DFT results

DFT (PBEsol) run on PtNiGeSi in P4mm finished: heat of formation = -0.4 eV/atom
r2SCAN meta-GGA run on HfSnSiGeO8 in I-4 finished: heat of formation = -2.6 eV/atom
LAK run on BiSb3Se3Te3 in Pm (remark: doubtful: it includes the strain energy of another functional's geometry) finished: heat of formation = -0.1 eV/atom
DFT (PBE) run on ilmenite CdSnO3 in R-3 (remark: doubtful: it includes the strain energy of another functional's geometry) finished: heat of formation = -1.3 eV/atom
DFT (PBEsol) run on ordered Zr0.25Ti0.75N in C2/m finished: heat of formation = -1.9 eV/atom
PET-MAD-S 1.6 (machine-learned potential) run on W2MoReS8 in Pmm2 (remark: doubtful: it includes the strain energy of another functional's geometry) finished: heat of formation = -0.8 eV/atom
DFT (PBEsol) run on LaCu2Ge2 in I4/mmm (remark: doubtful: it includes the strain energy of another functional's geometry) finished: heat of formation = -0.6 eV/atom
DFT (PBEsol) run on rock-salt InN in Fm-3m finished: heat of formation = 0.2 eV/atom [measured: InN (P63mc): formation enthalpy = -4.2 kcal/mol (298 K)]